First-principles data

The hydrogen-oxygen pair (H_i–O_i) in o-HfO2 [#29] (most stable geometry for each charge state) was studied in HSE06 (remark: not checked against measurements), where its change in defect formation energy at -1.5% volumetric strain under hydrostatic deformation, charge state +1, Fermi level at the VBM equals 176 meV, its change in defect formation energy at +1.5% volumetric strain under hydrostatic deformation, charge state +1, Fermi level at the VBM equals -182 meV, its E_form(ε_biax = -2%) − E_form(ε_biax = 0), (001) plane, q = +1, EF = EV equals 187 meV, its E_form(ε_biax = +2%) − E_form(ε_biax = 0), (001) plane, q = +1, EF = EV equals -176 meV, its ΔEf (q = +1, EF = E_VBM) at -1% strain under uniaxial stress along [100] equals 55 meV and its ΔEf (q = +1, EF = E_VBM) at +1% strain under uniaxial stress along [100] equals -53 meV.
Within HSE06, a substitutional nitrogen impurity at the oxygen site (N_O) in α-quartz SiO2 (most stable geometry for each charge state) (remark: the supercell may bias an open shell's anisotropy; not checked against measurements) is found to have a formation energy change ΔE_form of the defect in charge state 0 for a -1.5% hydrostatic change in cell volume of 8 meV, a formation energy change ΔE_form of the defect in charge state 0 for a +1.5% hydrostatic change in cell volume of -7 meV, a formation enthalpy change of the defect in charge state 0 with -2% equibiaxial strain in the (001) plane of 24 meV, a formation enthalpy change of the defect in charge state 0 with +2% equibiaxial strain in the (001) plane of -19 meV, a formation energy at -1% strain under [100] uniaxial stress relative to the unstrained crystal, charge state 0, energetically most favourable orientation of -4 meV and a formation energy at +1% strain under [100] uniaxial stress relative to the unstrained crystal, charge state 0, energetically most favourable orientation of -13 meV.
Within PBEsol, a substitutional copper dopant (Cu_Nb) in Nb (remark: this method makes the host too soft in shear; this method missed its lab check) is found to have a formation energy change ΔE_form for a -1.5% hydrostatic change in cell volume of -100 meV, a formation energy change ΔE_form for a +1.5% hydrostatic change in cell volume of 94 meV, a change in defect formation energy at -2% biaxial strain in the (110) plane of -87 meV, a change in defect formation energy at +2% biaxial strain in the (110) plane of 61 meV, a ΔEf at -1% strain under uniaxial stress along [100] of -24 meV and a ΔEf at +1% strain under uniaxial stress along [100] of 15 meV.
The arsenic-vacancy pair (As_C–V_C) in cubic diamond (C) (most stable geometry for each charge state) was studied in HSE06, where its change in defect formation energy at -1.5% volumetric strain under hydrostatic deformation, charge state +1, Fermi level at the VBM equals 231 meV, its change in defect formation energy at +1.5% volumetric strain under hydrostatic deformation, charge state +1, Fermi level at the VBM equals -231 meV, its change in defect formation energy at -2% biaxial strain in the (001) plane, most favorable orientation, charge state +1, Fermi level at the VBM equals 650 meV, its change in defect formation energy at +2% biaxial strain in the (001) plane, most favorable orientation, charge state +1, Fermi level at the VBM equals -322 meV, its strain-induced shift in formation energy for the lowest-energy defect orientation, uniaxial stress along [110], -1% strain, q = +1, EF = E_VBM equals 30 meV and its strain-induced shift in formation energy for the lowest-energy defect orientation, uniaxial stress along [110], +1% strain, q = +1, EF = E_VBM equals -227 meV.
Interstitial fluorine (F_i) in fluorite CaF2 (most stable geometry for each charge state) was studied in HSE06 (remark: not checked against measurements), where its change in defect formation energy at -1.5% volumetric strain under hydrostatic deformation, charge state -1, Fermi level at the VBM equals 76 meV, its change in defect formation energy at +1.5% volumetric strain under hydrostatic deformation, charge state -1, Fermi level at the VBM equals -74 meV, its change in defect formation energy at -2% biaxial strain in the (001) plane, most favorable orientation, charge state -1, Fermi level at the VBM equals 69 meV, its change in defect formation energy at +2% biaxial strain in the (001) plane, most favorable orientation, charge state -1, Fermi level at the VBM equals -269 meV, its strain-induced shift in formation energy for the lowest-energy defect orientation, uniaxial stress along [110], -1% strain, q = -1, EF = E_VBM equals 13 meV and its strain-induced shift in formation energy for the lowest-energy defect orientation, uniaxial stress along [110], +1% strain, q = -1, EF = E_VBM equals -33 meV.
Within PBEsol, a substitutional cadmium impurity at the cobalt site (Cd_Co) in fluorite-type CoSi2 [#225] (remark: not checked against measurements) is found to have a formation energy change ΔE_form for a -1.5% hydrostatic change in cell volume of 286 meV, a formation energy change ΔE_form for a +1.5% hydrostatic change in cell volume of -280 meV, a change in defect formation energy at -2% biaxial strain in the (001) plane of 248 meV, a change in defect formation energy at +2% biaxial strain in the (001) plane of -346 meV, a ΔEf at -1% strain under uniaxial stress along [100] of 41 meV and a ΔEf at +1% strain under uniaxial stress along [100] of -50 meV.
Within HSE06, the arsenic-oxygen pair (As_Ga–O_As) in GaAs (most stable geometry for each charge state) is found to have a change in defect formation energy at -1.5% volumetric strain under hydrostatic deformation, charge state +1, Fermi level at the VBM of -114 meV, a change in defect formation energy at +1.5% volumetric strain under hydrostatic deformation, charge state +1, Fermi level at the VBM of 107 meV, a change in defect formation energy at -2% biaxial strain in the (001) plane, most favorable orientation, charge state +1, Fermi level at the VBM of -120 meV, a change in defect formation energy at +2% biaxial strain in the (001) plane, most favorable orientation, charge state +1, Fermi level at the VBM of 281 meV, a strain-induced shift in formation energy for the lowest-energy defect orientation, uniaxial stress along [110], -1% strain, q = +1, EF = E_VBM of -52 meV and a strain-induced shift in formation energy for the lowest-energy defect orientation, uniaxial stress along [110], +1% strain, q = +1, EF = E_VBM of 4 meV.
Within HSE06, a vacancy of Sc next to interstitial H in cubic Sc2O3 [Ia-3] (in its lowest form at each charge) (remark: not checked against measurements) is found to have a change in defect formation energy at -1.5% volumetric strain under hydrostatic deformation, charge state -2, Fermi level at the VBM of 86 meV, a change in defect formation energy at +1.5% volumetric strain under hydrostatic deformation, charge state -2, Fermi level at the VBM of -101 meV, a change in defect formation energy at -2% biaxial strain in the (001) plane, most favorable orientation, charge state -2, Fermi level at the VBM of -119 meV, a change in defect formation energy at +2% biaxial strain in the (001) plane, most favorable orientation, charge state -2, Fermi level at the VBM of -441 meV, a strain-induced shift in formation energy for the lowest-energy defect orientation, uniaxial stress along [110], -1% strain, q = -2, EF = E_VBM of -52 meV and a strain-induced shift in formation energy for the lowest-energy defect orientation, uniaxial stress along [110], +1% strain, q = -2, EF = E_VBM of -85 meV.
The vacancy-vacancy pair (V_O–V_O) in wurtzite BeO [#186] (most stable geometry for each charge state) was studied in HSE06 (remark: not checked against measurements), where its change in defect formation energy at -1.5% volumetric strain under hydrostatic deformation, charge state +2, Fermi level at the VBM equals 65 meV, its change in defect formation energy at +1.5% volumetric strain under hydrostatic deformation, charge state +2, Fermi level at the VBM equals -77 meV, its E_form(ε_biax = -2%) − E_form(ε_biax = 0), (001) plane, q = +2, EF = EV equals 154 meV, its E_form(ε_biax = +2%) − E_form(ε_biax = 0), (001) plane, q = +2, EF = EV equals -72 meV, its strain-induced shift in formation energy for the lowest-energy defect orientation, uniaxial stress along [100], -1% strain, q = +2, EF = E_VBM equals 20 meV and its strain-induced shift in formation energy for the lowest-energy defect orientation, uniaxial stress along [100], +1% strain, q = +2, EF = E_VBM equals -11 meV.
A substitutional zinc impurity at the titanium site (Zn_Ti) in anatase TiO2 (most stable geometry for each charge state) was studied in HSE06 (remark: not checked against measurements), where its change in defect formation energy at -1.5% volumetric strain under hydrostatic deformation, charge state -2, Fermi level at the VBM equals 93 meV, its E_form(ε_biax = -2%) − E_form(ε_biax = 0), (001) plane, q = -2, EF = EV equals 285 meV and its ΔEf (q = -2, EF = E_VBM) at -1% strain under uniaxial stress along [100] equals 66 meV.
Within HSE06, N on O's site next to interstitial H in MgO [Fm-3m] (in its lowest form at each charge) (remark: the pair may not be bound; not checked against measurements) is found to have a change in defect formation energy at -1.5% volumetric strain under hydrostatic deformation, charge state -2, Fermi level at the VBM of 276 meV, a change in defect formation energy at +1.5% volumetric strain under hydrostatic deformation, charge state -2, Fermi level at the VBM of -272 meV, a change in defect formation energy at -2% biaxial strain in the (001) plane, most favorable orientation, charge state -2, Fermi level at the VBM of 296 meV, a change in defect formation energy at +2% biaxial strain in the (001) plane, most favorable orientation, charge state -2, Fermi level at the VBM of -659 meV, a strain-induced shift in formation energy for the lowest-energy defect orientation, uniaxial stress along [110], -1% strain, q = -2, EF = E_VBM of 39 meV and a strain-induced shift in formation energy for the lowest-energy defect orientation, uniaxial stress along [110], +1% strain, q = -2, EF = E_VBM of -233 meV.
Within PBEsol, Co on Rh's site in Rh [Fm-3m] (remark: this method missed its lab check) is found to have a formation energy change ΔE_form for a -1.5% hydrostatic change in cell volume of -71 meV, a formation energy change ΔE_form for a +1.5% hydrostatic change in cell volume of 64 meV, a change in defect formation energy at -2% biaxial strain in the (111) plane of -164 meV, a change in defect formation energy at +2% biaxial strain in the (111) plane of 106 meV, a ΔEf at -1% strain under uniaxial stress along [100] of -20 meV and a ΔEf at +1% strain under uniaxial stress along [100] of 15 meV.